| formula | symmetry | case | experiment | method | remark | formation energy per atom [eV per atom] |
|---|---|---|---|---|---|---|
| RbPbAs | P63mc, #186 | - | - | DFT-r2SCAN | - | -0.47 |
| Fe2NiAlC | P4/mmm | - | - | DFT-r2SCAN | doubtful | -0.08 |
| Sr2CaIrS6 | P21/c, #14 | - | - | DFT-r2SCAN | - | -1.43 |
| MgTiGe2O7 | C2, #5 | - | - | DFT-PBEsol | - | -2.34 |
| PdGa4 | Ccce, #68 | - | - | DFT-PBEsol | - | -0.24 |
| BaPt2P | I41/amd, #141 | - | - | DFT-r2SCAN | - | -1.05 |
| uranium diantimonide (USb2) | Pnma, #62 | - | USb2 (P4/nmm): formation enthalpy = -176 kJ/mol (298 K) | AM05 | doubtful: it includes the strain energy of another functional's geometry | -0.13 |
| TaFeNi2 | I4/mmm, #139 | - | - | DFT-PBEsol | - | -0.25 |
| Ti2SiPTe2 | P-4m2 | - | - | MS1 | doubtful: it includes the strain energy of another functional's geometry | -0.69 |
| C15 TaCo2 | Fd-3m | - | - | mBEEF | - | -0.15 |
| YbScRh2Te2 | P-4m2, #115 | - | - | PET-OMat-S (machine-learned potential) | - | -1.06 |
| Li7Al | P-1, #2 | - | - | DFT-HSE06 | doubtful: it includes the strain energy of another functional's geometry | -0.06 |
| WMo2S5Te | P3m1, #156 | - | - | HSE06+D3(BJ) | doubtful: it includes the strain energy of another functional's geometry | -0.86 |
| Sr2YBiO2Te3 | Cm, #8 | - | - | SevenNet-l3i5 (machine-learned potential) | - | -1.79 |
| ordered Hf0.5Ti0.5WSi | Amm2, #38 | - | - | MACE-MPA-0 (machine-learned potential) | - | -0.23 |
| PbCd2SnSe4 | Fmmm, #69 | - | - | PET-OMAD-S (machine-learned potential) | - | -0.48 |
| V2Fe2PtNi3 | I4mm, #107 | - | - | DFT (LDA) | doubtful: it includes the strain energy of another functional's geometry | -0.18 |
| LuCu6N8 | Fm-3m, #225 | - | - | SevenNet-l3i5 (machine-learned potential) | - | 0.73 |
| PbHg3Te4 | Amm2, #38 | - | - | PET-OMat-S (machine-learned potential) | - | -0.15 |
| Cs2CdTe2 | Ibam, #72 | - | - | DFT-PBEsol | - | -0.89 |
| ordered NbSe0.75S1.25 | Cm, #8 | Cm order with 58% unlike pairs | - | PET-MAD-S 1.6 (machine-learned potential) | doubtful: it includes the strain energy of another functional's geometry | -1.11 |
| ScV2 | P6/mmm, #191 | - | - | SevenNet-l3i5 (machine-learned potential) | - | 0.30 |
| AgIrCu2Al2 | Fmm2 | - | - | DFT-HSE06 | - | -0.04 |
| NaLuRhSb | P4222, #93 | - | - | mBEEF | doubtful: it includes the strain energy of another functional's geometry | -0.46 |